A Re-on-Mo substitution (ReMo) (8-fold site) in Mo₅Ge₃C (P6₃/mcm, no. 193) (1 in 20) was studied in PBEsol, where its density of states within about 0.4 eV of the Fermi level equals 0.714 states/eV per atom. A neutral Mg-on-Sb antisite (site 3 of 3) in MgLa2Ni3Sb4 (P-4m2) (30-atom cell) was studied in PBEsol, where its density of states within about 0.4 eV of the Fermi level equals 0.412 states/eV per atom. A Zr-on-Ir substitution (ZrIr) in D019 MoIr₃ (16.7% Zr) was studied in mBEEF, where its density of states within about 0.4 eV of the Fermi level equals 0.725 states/eV per atom. Within HSE06, a Mo-on-Nb substitution (MoNb) (site 2 of 2) in NbIr intermetallic (Pmma, no. 51) (1 in 12) (remark: doubtful: the cell isn't fully relaxed) is found to have a density of states within about 0.4 eV of the Fermi level of 0.368 states/eV per atom. Within PBEsol, an Au-on-Ag substitution (AuAg) in AgIn intermetallic (P6/mmm, no. 191) (1 in 18) is found to have a density of states within about 0.4 eV of the Fermi level of 0.355 states/eV per atom. Within r²SCAN+SOC, NdOs₄P₁₂ skutterudite is found to have a density of states within about 0.4 eV of the Fermi level of 0.420 states/eV per atom, a largest spin moment on one atom of 2.800 μB and a largest orbital moment on one atom, in size of 0.587 μB. Within HSE06+D3(BJ), NbPtS₄ (niobium platinum sulfide) (P3̄m1, no. 164) is found to have a density of states within about 0.4 eV of the Fermi level of 0.249 states/eV per atom. Within vdW-DF2, PtCuZn3 (C2/c) is found to have a density of states within about 0.4 eV of the Fermi level of 0.290 states/eV per atom. Within PBEsol, an Al-on-Pb substitution (AlPb) in La₂Pd₂Pb intermetallic (P4/mbm, no. 127) (1 in 6) is found to have a density of states within about 0.4 eV of the Fermi level of 0.615 states/eV per atom. Within LDA, In substituting for Al in MoCuAl2 (P4/mmm) (25% In) is found to have a density of states within about 0.4 eV of the Fermi level of 0.567 states/eV per atom, a net spin moment of the cell of 0.000 μB and a largest spin moment on one atom of 0.000 μB. Within HSE06, ScPtGa (P-62m) is found to have a density of states within about 0.4 eV of the Fermi level of 0.464 states/eV per atom, a shear modulus (Hill average) of 52.90 GPa, a Young's modulus (Hill average) of 140.4 GPa, an elastic constant C11 of 228.6 GPa, an elastic constant C12 of 103.3 GPa and an elastic constant C13 of 108.7 GPa. Be substituting for Si in FeSi2 (P4/mmm) (1 in 16) was studied in rMS-RPBEl, where its density of states within about 0.4 eV of the Fermi level equals 0.222 states/eV per atom. A neutral Zr-on-Mo antisite defect (ZrMo) in ZrMoSeTe₃ (P3m1, no. 156) (24-atom cell) was studied in TM, where its density of states within about 0.4 eV of the Fermi level equals 0.625 states/eV per atom. A Mn-on-Nb substitution (MnNb) (site 1 of 3) in Nb₅Mo intermetallic (P4/mmm, no. 123) (1 in 20) was studied in PBEsol, where its density of states within about 0.4 eV of the Fermi level equals 1.082 states/eV per atom. MgScZn₃ intermetallic (P2₁/m, no. 11) was studied in HSE12, where its density of states within about 0.4 eV of the Fermi level equals 0.339 states/eV per atom. Within HSE06, a P-on-As substitution (PAs) (3-fold site) in MoNiAs (molybdenum nickel arsenide) (P6̄2m, no. 189) (1 in 9) is found to have a density of states within about 0.4 eV of the Fermi level of 0.508 states/eV per atom.